compound & space group & system & theory & remark & result \\
\hline
Si2N2O & Cmc21 & interstitial H (H_i), charge +1, C1 symmetry, local vibrational mode: the only one, mainly a stretch of N-H & RPBE at r2SCAN's lattice & - & vibrational frequency in the harmonic approximation 3219 cm-1 \\
alpha-quartz SiO2 & P3221 & N on O's site next to interstitial H, charge +1, C1 symmetry, local vibrational mode: the only one, mainly a stretch of N-H & HSE06 at r2SCAN's lattice & - & vibrational frequency in the harmonic approximation 3352 cm-1 \\
4H-SiC & - & O–O defect pair (O_C–O_C), 4H polytype, charge 0, C1 symmetry, local vibrational mode: the highest of 2, mainly a stretch of Si-O & PBEsol at r2SCAN's lattice & may lie within the host's longitudinal optical band & vibrational frequency in the harmonic approximation 975 cm-1 \\
bare (0001)-oriented Ru & - & band of the S-C stretch of CH2 bonded to C and S (mixed with the skeletal bend at Ru bonded to 9 Ru and S; one mode per cell) at the reacting site after the step EtSH → SEt* + H* (EtSH dissociates at a bond to H), A_cell = 1.0 nm² & rev-vdW-DF2 & such values missed their lab check in r2SCAN+rVV10; the product may have lower forms & vibrational frequency in the harmonic approximation 597 cm-1 \\
m-HfO2 & - & interstitial N (N_i), charge +1, C1 symmetry, local vibrational mode: the only one & r2SCAN & its lab check passed, but had no case like this & vibrational frequency in the harmonic approximation 872 cm-1; localised-mode wavenumber in the harmonic approximation for ¹⁵N rather than ¹⁴N on the defect's N site 858 cm-1; harmonic LVM frequency with one ¹⁶O located 1.46 Å from the defect N replaced by ¹⁸O 857 cm-1 \\
gaseous SbH2F⁻ & - & doublet, anion of: fluorodihydridoantimony & ωB97X-D3(BJ) & - & harmonic frequency 1 of 6 (lowest to highest) 296 cm-1; harmonic frequency 2 of 6 (lowest to highest) 303 cm-1; harmonic frequency 3 of 6 (lowest to highest) 503 cm-1; harmonic frequency 4 of 6 (lowest to highest) 908 cm-1; harmonic frequency 5 of 6 (lowest to highest) 1538 cm-1; harmonic frequency 6 of 6 (lowest to highest) 1927 cm-1 \\
(0001) surface of β-Si3N4 bearing 6.0 NH2 and 6.0 NH per square nanometer & - & band of the rock of NH2 bonded to Si (one mode per cell) at the reacting site before the step N-MoCl4* + NH3 → N-MoCl3(NH2)* + HCl (earlier: MoCl5 binds at N-H and loses Cl as HCl; one surface proton had also moved), A_cell = 1.5 nm² & PBEsol & such values missed their lab check in r2SCAN+rVV10; less sure, as it couples to atoms that were held & vibrational frequency in the harmonic approximation 869 cm-1 \\
otherwise H-terminated Ge(110) & - & band of the Ge-H stretch of GeH bonded to three Ge (2 modes per cell) at the reacting site before the step GeH3* → GeH* + H2(g) (at two bonded surface atoms (Ge-GeH3 and Ge-H)), A_cell = 1.4 nm² & rev-vdW-DF2 & - & intensity-weighted average harmonic wavenumber 1953 cm-1 \\
A-type La2O3 & - & N–Ge defect pair (N_O–Ge_La), charge +2, at a 4-fold site of O, C1 symmetry, local vibrational mode: the highest of 3 found about its light atoms, an asymmetric O-N-Ge stretch & RPBE at r2SCAN's lattice & its lab check passed, but had no case like this; further local modes may be missing & vibrational frequency in the harmonic approximation 769 cm-1 \\
bare (111)-oriented Cu & - & band of the N-C stretch of C bonded to two C and N (mixed with the skeletal bend at C bonded to two C and N; C-C stretch of CH bonded to two C; one mode per cell) at the reacting site after the step aniline → NHPh* + H* (aniline dissociates at a bond to H), A_cell = 0.9 nm² & PBEsol & such values missed their lab check in r2SCAN+rVV10; the product may have lower forms & vibrational frequency in the harmonic approximation 1224 cm-1 \\
zinc blende Si0.5Ge0.5 & - & H–vacancy defect pair (H_i–V_Si), an ordered alloy, charge +1, C3v symmetry, local vibrational mode: the highest of 2, mainly a stretch of Ge-H & RPBE at r2SCAN's lattice & the cell may be too small & harmonic wavenumber for a supercell of 64 lattice sites with single-k-point sampling 1945 cm-1 \\
zircon-type HfSiO4 & - & H–Al defect pair (H_i–Al_Si), charge 0, C1 symmetry, local vibrational mode: the 2nd highest of 4, a bend or wag of H across its bond to O & HSE06 at r2SCAN's lattice & may lie within the host's longitudinal optical band & vibrational frequency in the harmonic approximation 1181 cm-1 \\
clean (0001) face of α-phase Al2O3 & - & band of the rock of CH3 bonded to Si (mixed with the antisymmetric Si-C stretch of CH3 bonded to Si; the 2nd highest in wavenumber of 3 such; 2 modes per cell) at the reacting site after the step SiMe3(NMe2) → SiMe3* + NMe2*, A_cell = 1.4 nm² & r2SCAN+rVV10 & such values missed their lab check in r2SCAN+rVV10; the product may have lower forms & intensity-weighted average harmonic wavenumber 784 cm-1 \\
hydroxylated bixbyite-type In2O3(111) (3.4 bridging OH nm⁻²) & - & band of the O-H stretch of OH bonded to three In (3 modes per cell), A_cell = 1.8 nm² & rev-vdW-DF2 & such values missed their lab check in r2SCAN+rVV10 & intensity-weighted average harmonic wavenumber 3654 cm-1 \\
(2×1)-reconstructed Si(100) surface with each dimer capped by one OH and one H and all OH on the same side of the row & - & band of the twist of CH2 bonded to C and N (mixed with the rock of CH3 bonded to C; the lower in wavenumber of 2 such; one mode per cell) at the reacting site after the step O-H* + Hf(NEtMe)4 → O-Hf(NEtMe)3* + HNEtMe, A_cell = 1.2 nm² & PBEsol & the product may have lower forms & vibrational frequency in the harmonic approximation 1238 cm-1 \\
gaseous SiOClBr⁺ & - & doublet, cation of: bromochlorooxosilicon & ωB97X-D3(BJ) & - & harmonic frequency 1 of 6 (lowest to highest) 154 cm-1; harmonic frequency 2 of 6 (lowest to highest) 181 cm-1; harmonic frequency 3 of 6 (lowest to highest) 249 cm-1; harmonic frequency 4 of 6 (lowest to highest) 440 cm-1; harmonic frequency 5 of 6 (lowest to highest) 743 cm-1; harmonic frequency 6 of 6 (lowest to highest) 993 cm-1 \\
monoclinic ZrO2 & - & O–Si defect pair (O_i–Si_Zr), charge 0, at a 3-fold site of O, C1 symmetry, local vibrational mode: the highest of 2, mainly a stretch of O-O & RPBE at r2SCAN's lattice & its lab check passed, but had no case like this; the structure may be metastable in r2SCAN & vibrational frequency in the harmonic approximation 919 cm-1 \\
gaseous IrO(OH) & - & name: hydroxooxoiridium & ωB97X-D3(BJ) & - & harmonic frequency 1 of 6 (lowest to highest) 53 cm-1; harmonic frequency 2 of 6 (lowest to highest) 477 cm-1; harmonic frequency 3 of 6 (lowest to highest) 494 cm-1; harmonic frequency 4 of 6 (lowest to highest) 835 cm-1; harmonic frequency 5 of 6 (lowest to highest) 1127 cm-1; harmonic frequency 6 of 6 (lowest to highest) 3957 cm-1 \\
ordered Hf0.5Zr0.5O2 & Pc & H–Sr defect pair (H_i–Sr_Hf), polar orthorhombic phase, Hf and Zr in alternate (001) planes, charge -3, C1 symmetry, local vibrational mode: the 2nd highest of 3 & PBEsol at r2SCAN's lattice & - & vibrational frequency in the harmonic approximation 1216 cm-1 \\
AlN & - & H–Sc defect pair (H_i–Sc_Al), charge +1, Cs symmetry, local vibrational mode: the 3rd highest of 3, a bend or wag of H across its bond to N & RPBE at r2SCAN's lattice & - & vibrational frequency in the harmonic approximation 947 cm-1 \\
InGaZnO4 & P2/m & H–vacancy defect pair (H_i–V_In), Ga and Zn ordered in rows, charge -2, Cs symmetry, local vibrational mode: the 3rd highest of 3, a bend or wag of H across its bond to O & PBEsol at r2SCAN's lattice & - & vibrational frequency in the harmonic approximation 793 cm-1 \\
clean Si0.25Ge0.75(001)-2×1 & - & band of the Si-H stretch of SiH bonded to two Cl and Si (one mode per cell) at the reacting site after the step SiH2Cl2(g) → SiHCl2* + H* (at the two atoms of one dimer (bare Si and bare Si)), A_cell = 2.5 nm² & r2SCAN+rVV10 & the product may have lower forms & vibrational frequency in the harmonic approximation 2212 cm-1; fundamental frequency in the Morse oscillator model 2132 cm-1; ν̃_harm with H replaced by ²H 1592 cm-1 \\
MgO & Fm-3m & vacancy of O next to interstitial H, charge +1, Oh symmetry, local vibrational mode: the only one, 3-fold degenerate & r2SCAN & the H fills the vacancy & vibrational frequency in the harmonic approximation 1005 cm-1; wavenumber ν̃ in the harmonic approximation from the smaller displacement set of the XC functional comparison 1009 cm-1; harmonic vibrational frequency of the deuterated defect (H → D) 737 cm-1 \\
clean Si0.75Ge0.25(001)-2×1 & - & band of the twist of SiH2 bonded to two Si (mixed with the wag of SiH2 bonded to two Si; one mode per cell) at the reacting site after the step Si2H6(g) → Si2H5* + H* (at the two atoms of one dimer (bare Si and bare Si)), A_cell = 2.4 nm² & r2SCAN+rVV10 & the product may have lower forms & vibrational frequency in the harmonic approximation 656 cm-1 \\